Computed values

## a-SiO2 slab carrying 1.4 free OH per nm² of surface, etch step (*O)Si(OH)3 + H2O(g) + H2O(g) → *OH + H2O(g) + Si(OH)4(g) (H2O breaking the last Si-O back bond, with a second H2O as the proton's relay; once the site has reacted with 2 H2O), reaction site: Si, initial bonds to O: 1.62, 1.63, 1.63 and 1.64 Å, bond broken: 1.64 Å, cell area: 1.45 nm²
HSE06-D3(BJ)//r2SCAN+rVV10 results
remark: r2SCAN+rVV10 missed its lab check on barriers; a higher saddle may lie on the way; one patch of a glass that a learned potential made; one site of one small amorphous model; the barrier may be largely the molecule's release from another site; the surface is metastable, as it has a lower form
reaction barrier measured from the adsorbed initial state: 2.32 eV
ETS (relative to separated reactants): 0.08 eV
energy barrier for the back reaction from the adsorbed product complex: 0.81 eV
effective activation energy Ea,eff (largest rise from any state to any subsequent state, desorption included): 3.18 eV

## amorphous In-Ga-Zn-O (In:Ga:Zn = 2:1:2), Zn atom (bonded to 3 O; to 4 O without the defect; 2.48 Å from the defect) at an O vacancy holding one H (charge +1; as H on metal; the missing O was bonded to 1 In and 3 Zn; nearest metals Zn at 1.9 Å, Zn at 2.3 Å, Zn at 2.5 Å, In at 2.8 Å and Zn at 3.8 Å)
HSE06 on r2SCAN geometries results
remark: such values missed their lab check; a learned potential made the glass
⁶⁷Zn NQCC (C_Q): 55.3 MHz